{"compound": "In4Al2P5Sb", "space_group": "No. 1", "system": "Si_P (site 5 of 5), 1/10 substitution", "method": "r2SCAN meta-GGA", "remark": "doubtful: the k-mesh, or the interpolation on it, may be too coarse", "net spin magnetic moment per cell [Bohr magnetons]": 0.333, "max. atomic spin moment ms [Bohr magnetons]": 0.080}
{"compound": "alpha-GeSe", "space_group": "Pnma", "system": "Nb substituting for Ge, 12.5% Nb", "method": "rVV10", "remark": "doubtful: the moment doesn't fit the electron count, so bands are partly filled on this k-mesh", "net spin magnetic moment per cell [Bohr magnetons]": 0.626, "max. atomic spin moment ms [Bohr magnetons]": 0.397}
{"compound": "cinnabar-type cadmium telluride", "system": "Rh_Cd, 1/12 substitution", "method": "OFR2", "remark": "doubtful", "net spin magnetic moment per cell [Bohr magnetons]": 0.332, "max. atomic spin moment ms [Bohr magnetons]": 0.156}
{"compound": "Fe", "space_group": "Fm-3m", "system": "Ir substituting for Fe, 1 in 27", "method": "r2SCAN meta-GGA", "remark": "doubtful: the cells may be in different spin or electronic states, so their differences needn't come from the stated change", "net spin magnetic moment per cell [Bohr magnetons]": 70.83}
{"compound": "Mo3VS6Se2", "space_group": "No. 187", "system": "Bi_Mo (site 2 of 2), 1/9 substitution", "method": "TASK", "remark": "doubtful: the moment doesn't fit the electron count, so bands are partly filled on this k-mesh", "net spin magnetic moment per cell [Bohr magnetons]": 3.398, "max. atomic spin moment ms [Bohr magnetons]": 1.266}
{"compound": "M-gadolinium niobate", "system": "Eu_Gd, 1/4 substitution", "method": "DFT-LDA", "remark": "doubtful", "net spin magnetic moment per cell [Bohr magnetons]": 1, "max. atomic spin moment ms [Bohr magnetons]": 6.907}
{"compound": "Mg2SeI2", "system": "Sb_Se in a sheet, 1/7 substitution", "method": "DFT (PBEsol)", "net spin magnetic moment per cell [Bohr magnetons]": 1, "max. atomic spin moment ms [Bohr magnetons]": 0.255}
{"compound": "Rb2VAs2", "space_group": "Ibam", "system": "Bi substituting for V, 1 in 6", "method": "r2SCAN meta-GGA", "net spin magnetic moment per cell [Bohr magnetons]": 4, "max. atomic spin moment ms [Bohr magnetons]": 1.382}